DFT results

amorphous In-Ga oxide (In:Ga = 1:1), O atom (bonded to 1 In and 2 Ga; 3.41 Å from the defect) at an O vacancy with one H 2.1 Å away (charge -1; as H on metal; the missing O was bonded to 1 In and 2 Ga; the metals nearest to the vacant site are Ga at 1.4 Å, In at 1.7 Å, Ga at 2.5 Å, Ga at 3.4 Å and Ga at 3.4 Å) by r²SCAN (remark: not checked against measurements; a learned potential made the glass; the structure isn't a minimum in HSE06; metals trap two of the electrons, and in HSE06 such forms are almost never as stable as charge +1; without the cell's charged background, about 0.2 eV higher per unit of positive charge; with the core hole its sign may differ) => initial-state O 1s binding-energy shift (relative to its element's mean in the defect-free film) -0.25 eV, initial-state O 1s binding-energy shift (relative to the same atom without the defect) -0.16 eV
non-crystalline Ga-Zn oxide of metal composition Ga:Zn = 1:2, O atom (bonded to 1 Ga and 3 Zn; to 1 Ga and 2 Zn without the defect; 3.42 Å from the defect) at an O vacancy (charge +2; the missing O was bonded to 1 Ga and 2 Zn; nearest metals Zn at 1.7 Å, Ga at 2.6 Å, Zn at 3.1 Å, Zn at 3.2 Å and Ga at 3.3 Å) by r²SCAN (remark: not checked against measurements; a learned potential made the glass; without the cell's charged background, about 0.2 eV higher per unit of positive charge; with the core hole its sign may differ) => initial-state O 1s binding-energy shift (relative to its element's mean in the defect-free film) -0.48 eV, initial-state O 1s binding-energy shift (relative to the same atom without the defect) -0.45 eV